{"formula": "SrAg3Ga", "sg": "I4mm", "xc": "DFT (PBEsol)", "average DOS within approximately ±0.2 eV of the Fermi level [states/eV per atom]": 0.467, "G_VRH [GPa]": 10.06, "E_Hill [GPa]": 28.71, "C11 [GPa]": 95.86, "C12 [GPa]": 35.56, "C13 [GPa]": 64.17}
{"formula": "ZrNb2AlC2", "sg": "P63/mmc", "xc": "BEEF-vdW", "ΔHf [eV per atom]": -0.7}
{"formula": "HfVF6", "sg": "Fm-3m", "case": "on the lattice of HfNbF6", "xc": "HSE06 hybrid DFT", "maximum site-projected spin moment [Bohr magnetons]": 2.726}
{"formula": "Ni3Au3Pd2", "sg": "C222", "xc": "r2SCAN+rVV10", "ΔHf [eV per atom]": 0.1}
{"formula": "GaBNP", "sg": "Pmc21, No. 26", "case": "uniaxial strain ∥ [100]: -2.4%", "xc": "GW (G0W0@r2SCAN)", "calculated Eg^dir [eV]": 1.550}
{"formula": "AuAl", "sg": "Pm-3m", "xc": "PET-OMAD-S (machine-learned potential)", "remark": "without LO-TO splitting", "top zone-centre optical mode [1/cm]": 164}
{"formula": "V2S5", "sg": "C2/c", "xc": "PET-OMat-S (machine-learned potential)", "minimum optical phonon frequency ω_min at the Γ point (imaginary modes negative) [1/cm]": 83.42}
{"formula": "PdInAgCu", "sg": "P4mm, No. 99", "case": "lattice parameters set to PdAuAgCu values", "xc": "MS-PBEl", "average DOS within approximately ±0.2 eV of the Fermi level [states/eV per atom]": 0.364}
{"formula": "VTiSiGe3", "sg": "C2, No. 5", "xc": "DFT-LDA", "remark": "doubtful: it includes the strain energy of another functional's geometry", "ΔHf [eV per atom]": -0.4}
{"formula": "Ti6NbAlC4", "sg": "P-6m2, No. 187", "xc": "HISS", "mean atomic volume [A^3/atom]": 13}
{"formula": "Au3NbSeTe3", "sg": "R3m", "xc": "optB88-vdW", "mean atomic volume [A^3/atom]": 31}
{"formula": "BSiPN4", "sg": "R3, No. 146", "case": "ε_biax = +4.5% in the (10-10) plane", "xc": "sX-LDA", "calculated band gap [eV]": 4.8}
{"formula": "Y2PtAu", "sg": "Fm-3m", "xc": "HSE06 hybrid DFT", "remark": "doubtful: it includes the strain energy of another functional's geometry", "ΔHf [eV per atom]": -1.1}
{"formula": "Hf3MoC4", "sg": "Cmmm, No. 65", "xc": "HSE06 hybrid DFT", "ΔHf [eV per atom]": -0.8}
{"formula": "WN", "sg": "P63mc, No. 186", "xc": "r2SCAN meta-GGA", "ΔHf [eV per atom]": -0.3, "lab value": "WN (phase not stated): formation enthalpy = -24 kJ/mol"}
{"formula": "VMnIn2", "sg": "F-43m, No. 216", "xc": "HSE06 hybrid DFT", "average DOS within approximately ±0.2 eV of the Fermi level [states/eV per atom]": 0.711, "spin polarization near EF [%]": 14.31, "maximum site-projected spin moment [Bohr magnetons]": 4.773}